Within r²SCAN+rVV10, the reaction O-H* + BCl3 → O-BCl2* + HCl (first ligand exchange) on OH-terminated amorphous SiO₂ (4.1 OH/nm²) (1.45 nm² supercell) (remark: this method missed its lab check on barriers; one patch of a glass that a learned potential made) is found to have a barrier height referenced to the adsorbed state of 0.30 eV, an apparent activation energy (TS relative to the separated reactants) of -0.54 eV, a reverse activation barrier with an intermediate as starting state of 0.32 eV and a ΔE‡_overall, largest rise from any state to a subsequent one, desorption step included of 0.40 eV.
Within RPBE//r²SCAN+rVV10, the etch step (*Si)GeI3 + H(g) → *Si• + GeHI3(g) (H• breaking the last Ge-Si back bond, from the Ge side) on Si(111):H with one H per top Si (1.15 nm² supercell) (remark: r2SCAN+rVV10 missed its lab check on barriers; semilocal DFT tends to lower or remove radicals' barriers) is found to have an E(TS) − E(adsorbed state) of 0.19 eV and an energy of the transition state relative to the isolated reactants of 0.28 eV.